First-principles data

- Si-doped wurtzite ZnO with Si on 2.08% of cation sites and charge-compensating vacancies on 2.08% of cation sites, unstressed, disorder represented by a single Zn₄₆SiO₄₈ quasirandom cell: r2SCAN+rVV10 (remark: this method missed its lab check) ordinary component of the high-frequency dielectric tensor, E ⊥ c 4.28, high-frequency dielectric constant parallel to the c axis 4.35
- wurtzite Al0.75Sc0.25N with Ca on 6.25% of the cation sites and compensating vacancies on 2.08% of the N sites, stress-free, one quasi-random Al33Sc12Ca3N47 cell: HSE06 (remark: the same calculation in r2SCAN+rVV10 missed its lab check) ordinary component of the high-frequency dielectric tensor, E ⊥ c 4.69, high-frequency dielectric constant parallel to the c axis 4.91
- Li-Al co-doped wurtzite ZnO with 8.33% Li and 8.33% Al on the cation sites, unstressed, disorder represented by a single Zn₄₀Li₄Al₄O₄₈ quasirandom cell: LDA (remark: the same calculation in r2SCAN+rVV10 missed its lab check) ordinary component of the high-frequency dielectric tensor, E ⊥ c 4.52, high-frequency dielectric constant parallel to the c axis 4.57
- wurtzite AlN with In on 8.33% of the cation sites and La on 8.33% of the cation sites, stress-free, one quasi-random Al40In4La4N48 cell: PBEsol (remark: the same calculation in r2SCAN+rVV10 missed its lab check) ordinary component of the high-frequency dielectric tensor, E ⊥ c 5.36, high-frequency dielectric constant parallel to the c axis 5.51
- wurtzite AlN co-doped with 12.5% Mg and 12.5% Hf on the cation sublattice, with the dopants filling adjacent basal planes one after another, Al₃₆Mg₆Hf₆N₄₈ periodic cell, no epitaxial constraint, relaxed lattice: PBEsol (remark: the same calculation in r2SCAN+rVV10 missed its lab check) ordinary component of the high-frequency dielectric tensor, E ⊥ c 5.14, high-frequency dielectric constant parallel to the c axis 5.23
- wurtzite-type GaN substituted with calcium on 6.25% of the cation sites and compensating nitrogen vacancies on 2.08% of the nitrogen sites, unstressed, disorder represented by a single Ga₄₅Ca₃N₄₇ quasirandom cell: LDA (remark: the same calculation in r2SCAN+rVV10 missed its lab check) ordinary component of the high-frequency dielectric tensor, E ⊥ c 6.08, high-frequency dielectric constant parallel to the c axis 6.22
- Li-Y co-doped wurtzite ZnO with 4.17% Li and 4.17% Y on the cation sites, unstressed, disorder represented by a single Zn₄₄Li₂Y₂O₄₈ quasirandom cell: r2SCAN (remark: the same calculation in r2SCAN+rVV10 missed its lab check) ordinary component of the high-frequency dielectric tensor, E ⊥ c 4.18, high-frequency dielectric constant parallel to the c axis 4.24
- In-doped wurtzite Ga₀.₇₅Sc₀.₂₅N with In on 8.33% of cation sites, unstressed, disorder represented by a single Ga₃₂Sc₁₂In₄N₄₈ quasirandom cell: PBEsol (remark: the same calculation in r2SCAN+rVV10 missed its lab check) ordinary component of the high-frequency dielectric tensor, E ⊥ c 6.28, high-frequency dielectric constant parallel to the c axis 6.50
- Sc-doped wurtzite AlN with Sc on 8.33% of cation sites, (0001) film, -1% biaxial strain, one Al₄₄Sc₄N₄₈ SQS: LDA (remark: the same calculation in r2SCAN+rVV10 missed its lab check) ordinary component of the high-frequency dielectric tensor, E ⊥ c 4.66, high-frequency dielectric constant parallel to the c axis 4.91
- Gd-doped wurtzite AlN with Gd on 8.33% of cation sites, (0001) film, 0% biaxial strain, one Al₄₄Gd₄N₄₈ SQS: r2SCAN+rVV10 (remark: this method missed its lab check) ordinary component of the high-frequency dielectric tensor, E ⊥ c 4.53, high-frequency dielectric constant parallel to the c axis 4.69
- Ca-doped wurtzite ZnO with Ca on 33.3% of cation sites, unstressed, disorder represented by a single Zn₃₂Ca₁₆O₄₈ quasirandom cell: LDA (remark: the same calculation in r2SCAN+rVV10 missed its lab check) ordinary component of the high-frequency dielectric tensor, E ⊥ c 4.18, high-frequency dielectric constant parallel to the c axis 4.20
- wurtzite AlN with Sc on 33.3% of the cation sites, stress-free, one quasi-random Al32Sc16N48 cell: r2SCAN (remark: the same calculation in r2SCAN+rVV10 missed its lab check) ordinary component of the high-frequency dielectric tensor, E ⊥ c 4.95, high-frequency dielectric constant parallel to the c axis 5.19